Computed values

HSE06-D3(BJ)//r2SCAN+rVV10 gives the reaction [C4H10O3P]* + Ru(tmm)(CO)3 → [C4H10O3P]Ru(tmm)(CO)2* + CO (Ru(tmm)(CO)3 = tricarbonyl(trimethylenemethane)ruthenium) at a full inhibitor layer of butylphosphonic acid (bound by BuPO3H2 + OH* → PC4H10O3* + H2O; 3.4 per nm²), less one molecule per cell, on amorphous SiO2 film surface with an areal OH density of 4.1/nm² (1.45 nm² cell) (remark: not checked against measurements; an unconfirmed saddle; one patch of a glass that a learned potential made; the slab has a lower form) an ETS relative to the separated reactants of 1.03 eV and a reaction barrier from the adsorbed state of 1.74 eV.

DFT-HSE06 predicts that a complex of N at the O position and Si at the Ga position (NO–SiGa) in InGaZnO4 (IGZO) (P2/m) (with its cations ordered, in its lowest form at each charge) (remark: not checked against measurements) has a variation in defect formation energy with Fermi level at the top of the valence band, charge state +2, isotropic volume change of -1.5% of 82 meV, a variation in defect formation energy with Fermi level at the top of the valence band, charge state +2, isotropic volume change of +1.5% of -86 meV, a formation enthalpy change of the defect in charge state +2 with -2% equibiaxial strain in the (001) plane, Fermi energy at the valence-band edge of -260 meV, a formation enthalpy change of the defect in charge state +2 with +2% equibiaxial strain in the (001) plane, Fermi energy at the valence-band edge of 224 meV, a ΔE^f (q = +2, EF = Ev, σ ∥ [100], ε = -1%) of -8 meV and a ΔE^f (q = +2, EF = Ev, σ ∥ [100], ε = +1%) of 5 meV.